formula  space group  theory  B0 [GPa]  measured
Dy31SbO48  R3  r2SCAN  152  -
As2Se3  C2/m  r²SCAN+D4  26  As2Se3 (amorphous): bulk modulus = 14.37 GPa (298 K, adiabatic)
NaSr7Ge8O24  Pm-3m  r2SCAN  191  -
Hf3NiPt2AlSnSb  Imm2  r2SCAN  147  -
CrZr31O15N33  P1  r2SCAN  206  -
CaSmHf3N5  R3m  r2SCAN  209  -
WNiP2  Pmn2_1  r2SCAN  163  -
orthorhombic SiSe2  -  r²SCAN+rVV10  15  -